First-principles data

Within TM, Ag2AsS3 (Imm2) (remark: doubtful: it relaxed to a cell whose proportions differ from the given one's by over 8%) is found to have a formation energy from the elements of 0.0 eV atom⁻¹. Within r²SCAN+SOC, PdTaGe2 (P4/nmm) (keeping the TaCuGe2 lattice) is found to have a density of electronic states g(E) within roughly 0.2 eV on either side of the Fermi level of 0.458 states/eV per atom. SnAgPdHf (F-43m) was studied in LAK, where its mean atomic volume equals 19 Å³/atom. CuKCs2F6 double perovskite (-0.8% biaxial strain parallel to (111)) was studied in HSE12, where its magnetization M equals 0.2 Bohr magnetons per atom.